## cubic BAs in No. 216, C interstitial (C$_{i}$)
r2SCAN with HSE06 band edges results
remark: a lower state may be missing
(+/0) defect level above the top of the valence band: 0.77 eV
(+/0) defect level below the bottom of the conduction band: 1.06 eV
(0/−) defect level above the top of the valence band: 1.08 eV
(0/−) defect level below the bottom of the conduction band: 0.75 eV

## α-As$_2$Te$_3$, C interstitial (C$_{i}$)
DD-RSH-CAM results
remark: a lower state may be missing; spin-orbit coupling matters here, and is left out; this method missed its lab check
(+/0) defect level above the top of the valence band: 0.44 eV
(+/0) defect level below the bottom of the conduction band: 0.16 eV

## θ-Al2O3 in C2/m, vacancy of Al next to interstitial H, in its lowest form at each charge
r2SCAN meta-GGA results
remark: not checked against measurements
(−/2−) defect level above the top of the valence band: 1.14 eV
pressure coefficient of the energy separation from the VBM up to the (-1/-2) level: 7 meV/GPa
∂(E$_{CBM}$ − ε(-1/-2))/∂P: 38 meV/GPa

## diamond-cubic Ge in Fd-3m, O on Ge's site, net spin 0 μB at charge 0 and 1 μB at charge -1
HISS results
remark: it has rearranged away from the named sites; this method missed its lab check
(0/−) defect level above the top of the valence band: 0.44 eV
(0/−) defect level below the bottom of the conduction band: 0.63 eV
expt.: Ge (Fd-3m): defect level above the valence band 0.3 eV (for O, acceptor (0/-), substitutional)

## cassiterite (SnO$_2$), Y on the Sn site (Y$_{Sn}$), charge-state-specific ground-state geometry
DD-r2SCAN results
remark: not checked against measurements
(0/−) defect level above the top of the valence band: 1.16 eV
pressure coefficient of the energy separation from the VBM up to the (0/-1) level: -3 meV/GPa
∂(E$_{CBM}$ − ε(0/-1))/∂P: 57 meV/GPa

## CaF$_2$ in No. 225, Ge on the Ca site (Ge$_{Ca}$)
r2SCAN with HSE06 band edges results
remark: an unsure finite-size correction; a charge may not be stable; the host's gap may be too narrow
(2−/3−) defect level above the top of the valence band: 8.18 eV
(2−/3−) defect level below the bottom of the conduction band: 1.27 eV

## ZnSe, C interstitial (C$_{i}$)
HSE06 hybrid DFT results
remark: a lower state may be missing; a charge may not be stable; the host's gap may be too narrow; this method missed its lab check
(3+/2+) defect level above the top of the valence band: 0.01 eV
(3+/2+) defect level below the bottom of the conduction band: 2.41 eV

## ordered Ga$_{0.125}$Al$_{0.875}$N in No. 8, Pt on the Al site (Pt$_{Al}$), ordered-alloy cell, site 2a, N coordination number 4, mean interatomic distance to these N atoms 1.90 Å
HSE06 hybrid DFT results
remark: spin-orbit coupling matters here, and is left out; less sure for a partly filled d or f shell; the host's gap may be too narrow
(2+/+) defect level above the top of the valence band: 0.48 eV
(2+/+) defect level below the bottom of the conduction band: 4.75 eV
(+/0) defect level above the top of the valence band: 1.46 eV
(+/0) defect level below the bottom of the conduction band: 3.77 eV
(0/−) defect level above the top of the valence band: 2.76 eV
(0/−) defect level below the bottom of the conduction band: 2.47 eV

## B on Te's site in free-standing monolayer 2H-MoTe2
dielectric-dependent range-separated hybrid r2SCAN results
remark: such values missed their lab check
(+/0) defect level above the top of the valence band: 0.20 eV
(+/0) defect level below the bottom of the conduction band: 1.70 eV
(+1/0) transition level referenced to vacuum: -5.20 eV
(0/−) defect level above the top of the valence band: 0.86 eV
(0/−) defect level below the bottom of the conduction band: 1.04 eV
(0/-1) transition level referenced to vacuum: -4.54 eV

## GaN, Mo on the Ga site (Mo$_{Ga}$), charge-state-specific ground-state geometry
r2SCAN meta-GGA results
remark: not checked against measurements
(2+/+) defect level above the top of the valence band: 0.81 eV
pressure coefficient of the energy separation from the VBM up to the (+2/+1) level: -6 meV/GPa
∂(E$_{CBM}$ − ε(+2/+1))/∂P: 41 meV/GPa

## Se_Zr in free-standing monolayer 1T-ZrSe$_2$
r2SCAN+rVV10 results
remark: such values missed their lab check
(2+/0) defect level above the top of the valence band: -0.58 eV
(2+/0) defect level below the bottom of the conduction band: 1.43 eV
(+2/0) transition level referenced to vacuum: -6.57 eV
(0/2−) defect level above the top of the valence band: 1.08 eV
(0/2−) defect level below the bottom of the conduction band: -0.24 eV
(0/-2) transition level referenced to vacuum: -4.90 eV

## Cl on S's site in free-standing monolayer 1T-HfS2
HSE06 hybrid DFT results
remark: a shallow level, mostly set by the cell's size; depends on the cell's size; such values missed their lab check
(+/0) defect level above the top of the valence band: 1.91 eV
(+/0) defect level below the bottom of the conduction band: 0.27 eV
(+1/0) transition level referenced to vacuum: -5.15 eV

## zinc-blende AlAs, Bi on Al's site
G0W0 from r2SCAN + r2SCAN relaxation energies results
remark: spin-orbit coupling matters here, and is left out; not converged with the cell's size; not checked against measurements
(2+/+) defect level above the top of the valence band: 0.62 eV
(+/0) defect level above the top of the valence band: 1.22 eV

## AlN, H–Y defect pair (H$_{i}$–Y$_{Al}$), charge-state-specific ground-state geometry
HSE06 hybrid DFT results
remark: not checked against measurements
(+/−) defect level above the top of the valence band: 3.39 eV
pressure coefficient of the energy separation from the VBM up to the (+1/-1) level: 7 meV/GPa
∂(E$_{CBM}$ − ε(+1/-1))/∂P: 37 meV/GPa

## cubic Sc$_2$O$_3$, Ga on the Sc site (Ga$_{Sc}$), substitutional site 8a, coordination number 6 with O ligands, mean bond length at the site 2.12 Å
DD-RSH-CAM results
remark: a lower state may be missing; the host's gap may be too wide
(0/2−) defect level above the top of the valence band: 6.33 eV
(0/2−) defect level below the bottom of the conduction band: 0.94 eV

## Si on W's site in free-standing monolayer 2H-WS2
dielectric-dependent range-separated hybrid r2SCAN results
remark: such values missed their lab check
(+/0) defect level above the top of the valence band: 0.41 eV
(+/0) defect level below the bottom of the conduction band: 2.52 eV
(+1/0) transition level referenced to vacuum: -6.02 eV
(0/−) defect level above the top of the valence band: 1.60 eV
(0/−) defect level below the bottom of the conduction band: 1.33 eV
(0/-1) transition level referenced to vacuum: -4.83 eV

## an extra Ru atom in borosilicate glass with four B to 15 Si, mean over cells' lowest sites
r2SCAN+rVV10 on r2SCAN geometries results
remark: not checked against measurements; the glass is a bond-switching model; inside a band
(3+/2+) defect level above the top of the valence band: -0.95 eV

## wurtzite BeO in No. 186, O vacancy defect (Vac$_{O}$), charge-state-specific ground-state geometry
DD-r2SCAN results
remark: not checked against measurements
(2+/+) defect level above the top of the valence band: 5.06 eV
pressure coefficient of the energy separation from the VBM up to the (+2/+1) level: -23 meV/GPa
∂(E$_{CBM}$ − ε(+2/+1))/∂P: 74 meV/GPa

## isolated Al adatom on an unsupported GaS monolayer
dielectric-dependent range-separated hybrid r2SCAN results
remark: the defect holds the carrier little better than the perfect sheet does; such values missed their lab check
(2+/+) defect level above the top of the valence band: 0.16 eV
(2+/+) defect level below the bottom of the conduction band: 4.13 eV
(+2/+1) transition level referenced to vacuum: -7.18 eV

## Pb$_2$ZrTiO$_6$ in No. 160, As on the Ti site (As$_{Ti}$)
DD-RSH-CAM results
remark: this method missed its lab check
(+/−) defect level above the top of the valence band: 2.66 eV
(+/−) defect level below the bottom of the conduction band: 1.72 eV

## β-Ga$_2$O$_3$, Mn on the Ga site (Mn$_{Ga}$), charge-state-specific ground-state geometry
DD-r2SCAN results
remark: not checked against measurements
(0/−) defect level above the top of the valence band: 3.99 eV
pressure coefficient of the energy separation from the VBM up to the (0/-1) level: 36 meV/GPa
∂(E$_{CBM}$ − ε(0/-1))/∂P: 9 meV/GPa

## AlSb in F-43m, N on Sb's site
r2SCAN+rVV10 with HSE06 band edges results
remark: a charge may not be stable; spin-orbit coupling matters here, and is left out
(−/2−) defect level above the top of the valence band: 1.67 eV
(−/2−) defect level below the bottom of the conduction band: 0.09 eV

## single interstitial Al atom in a-CaMgSi$_2$O$_6$, average of the lowest-energy sites of the cells
PBEsol on r2SCAN geometries results
remark: not checked against measurements; a learned potential made the glass
(3+/+) defect level above the top of the valence band: 2.67 eV

## monoclinic ZrO$_2$, Mo interstitial (Mo$_{i}$)
G0W0 from r2SCAN + r2SCAN relaxation energies results
remark: a lower state may be missing; less sure for a partly filled d or f shell; an unsure finite-size correction; the host's gap may be too narrow; not converged with the cell's size; not checked against measurements
(6+/5+) defect level above the top of the valence band: 0.57 eV
(5+/4+) defect level above the top of the valence band: 1.58 eV
(4+/3+) defect level above the top of the valence band: 1.94 eV

## 4H-SiC in P63mc, interstitial B, in its lowest form at each charge
HSE06 hybrid DFT results
remark: not checked against measurements
(3+/2+) defect level above the top of the valence band: 1.01 eV
pressure coefficient of the energy separation from the VBM up to the (+3/+2) level: 7 meV/GPa
∂(E$_{CBM}$ − ε(+3/+2))/∂P: -5 meV/GPa

## Dy2O3 in Ia-3, Mo on Dy's site, on the 8a site with 6 O neighbours at a mean 2.28 Å
DD-RSH-CAM results
remark: less sure for a partly filled d or f shell; the host's gap may be too wide
(0/−) defect level above the top of the valence band: 6.56 eV
(0/−) defect level below the bottom of the conduction band: 0.17 eV

## interstitial Ni inside the layer in free-standing monolayer GaSe
rev-vdW-DF2 results
remark: such values missed their lab check
(+/0) defect level above the top of the valence band: 0.31 eV
(+/0) defect level below the bottom of the conduction band: 1.56 eV
(+1/0) transition level referenced to vacuum: -5.71 eV

## oxygen interstitial (O_i) in a-In-Ga-Zn-O with In:Ga:Zn = 1:2:1, averaged over sites
r2SCAN meta-GGA results
remark: a learned potential made the glass; not checked against measurements, and a related check on crystals missed
(0/2−) defect level above the top of the valence band: 0.63 eV

## B-Ta$_2$O$_5$, Ir on the Ta site (Ir$_{Ta}$)
HSE06 hybrid DFT results
remark: spin-orbit coupling matters here, and is left out; less sure for a partly filled d or f shell; the host's gap is unsure
(+/0) defect level above the top of the valence band: 1.64 eV
(+/0) defect level below the bottom of the conduction band: 3.12 eV
(0/−) defect level above the top of the valence band: 2.24 eV
(0/−) defect level below the bottom of the conduction band: 2.52 eV
(−/2−) defect level above the top of the valence band: 2.73 eV
(−/2−) defect level below the bottom of the conduction band: 2.03 eV

## monoclinic HfO$_2$ in No. 14, Ir on the Hf site (Ir$_{Hf}$), total magnetic moment 1 μB for q = 0 and 0 μB for q = -1
r2SCAN meta-GGA results
remark: this method missed its lab check
(0/−) defect level above the top of the valence band: 2.01 eV
(0/−) defect level below the bottom of the conduction band: 2.57 eV

## cristobalite-like GeSe$_2$ in No. 122, Zn on the Ge site (Zn$_{Ge}$)
DD-RSH-CAM results
(0/2−) defect level above the top of the valence band: 1.31 eV
(0/2−) defect level below the bottom of the conduction band: 1.56 eV

## single interstitial Ca atom in a-SiO$_2$, average of the lowest-energy sites of the cells
HSE06 on r2SCAN geometries results
remark: not checked against measurements; a learned potential made the glass
(2+/0) defect level above the top of the valence band: 4.74 eV